DFT results

1. Ba₂C₂O (C2/m): r²SCAN volume 22.2 Å³ per atom
2. zavaritskite (BiOF) (P4/nmm): rev-vdW-DF2 formation energy -1.93 eV per atom
3. KNa2FeF6 (Fm-3m), bands: r2scan: constrained RPA (on r2SCAN's bands without spin) repulsion U in the frontier d bands by constrained RPA 7.2 eV, Hund's coupling J in the frontier d bands by constrained RPA 0.55 eV, ratio U/W of the frontier d bands by constrained RPA 2.71, ratio of the cost of moving an electron between two ions to its orbitals' spread by hopping 46.94
4. YbHfF6 (Fm-3m): r²SCAN formation energy -4.05 eV per atom
5. Mg2PtO4 (Imma): HSE computed band gap 2.92 eV
6. LaIr2B2 (Fddd): GGA-PBE formation energy -0.75 eV per atom
7. Ti₂Fe₂Co₂InSn (R3̄m): r²SCAN density 8.16 g/cm³, cohesive energy 4.41 eV/atom, states at Fermi level 0.475 per eV per atom
8. LuAgOTe (P4bm): r2SCAN+D4 magnetic moment 0.00 μB per atom
9. LiNiAl2 (Cmcm): r²SCAN volume 14.7 Å³ per atom
10. Ca4ScSbSe4 (I4/m): HSE computed band gap 1.45 eV
11. V₃F₈ (C2/m): r2SCANh computed band gap 0.58 eV
12. Zr₂MoO₆ (P1̄): r2SCAN+rVV10 largest atomic moment 0.61 μB, magnetisation 0.00 T, lead of parallel spins over the best other order -57 meV per magnetic atom
13. Sr₂MnO₄F₂·H₂O (P4̄2₁m): r2SCAN+U (remark: the magnetic order is undecided) magnetic moment 0.00 μB per atom
14. LaPtP (P63/mmc): HSE volume 21.0 Å³ per atom
15. 4H-SrMnO3 (P63/mmc): r2SCAN+U+rVV10 density 5.49 g/cm³, energy above competing phases -41 meV/atom
16. CsRb2BiF6 (P21): r²SCAN computed band gap 5.52 eV